[PBEsol ΔSCF on r2SCAN+rVV10 geometries] hydroxyl-covered monoclinic HfO2(-111) with OH densities of 2.3 nm⁻² (terminal) and 2.3 nm⁻² (bridging), C atom (in a molecule with no bond to the surface; bonded to H, 2 C and Ru; one of 8 alike) of intact adsorbed Ru(EtCp)2, coverage 0.76 per nm² (remark: not checked against measurements): core-level C 1s binding-energy shift (relative to C bonded to H, 2 C and Ru in gaseous Ru(EtCp)2, a mean over 8 such atoms) = -0.33 eV
[HSE06 ΔSCF on r2SCAN+rVV10 geometries] α-cristobalite SiO2 (101) with silanol number α_OH = 4.9 nm⁻² (single silanols), C atom (bonded to 3 H and C; one of 4 alike) of intact adsorbed Zr(OEt)4, coverage 0.61 per nm² (remark: not checked against measurements): core-level C 1s binding-energy shift (relative to C bonded to 3 H and C in gaseous Zr(OEt)4) = -0.17 eV
[r2SCAN ΔSCF on r2SCAN+rVV10 geometries] β-Si3N4(0001) with 6.0 NH2 and 6.0 NH per nm², C atom (in a molecule with no bond to the surface; bonded to 3 H and N; one of 4 alike) of intact adsorbed Mo(NtBu)2(NMe2)2, coverage 0.67 per nm² (remark: not checked against measurements): C 1s core-level shift (CLS) vs. C bonded to 3 H and N in gas-phase Mo(NtBu)2(NMe2)2 = -0.89 eV, initial-state part of the C 1s shift (relative to C bonded to 3 H and N in gaseous Mo(NtBu)2(NMe2)2) = 0.01 eV, final-state (screening) part of the C 1s shift (relative to C bonded to 3 H and N in gaseous Mo(NtBu)2(NMe2)2) = -0.90 eV
[r2SCAN ΔSCF on HSE06 geometries] nitrided SiO2 on the 4H-SiC{0001} faces, C atom (bonded to 4 Si at 1.78 to 1.87 Å; 2.7 Å from the defect's centre; 1.6 Å into the 4H-SiC from the interface at the Si face (0001) of 4H-SiC) at interstitial H (charge +1; 1.1 Å into the amorphous SiO2 from the interface at the Si face (0001) of 4H-SiC) in a stack (remark: atoms' shifts narrowly missed their lab check; one small model of the interface): C 1s core-level shift (CLS) referenced to the same atom in the defect-free cell = 1.58 eV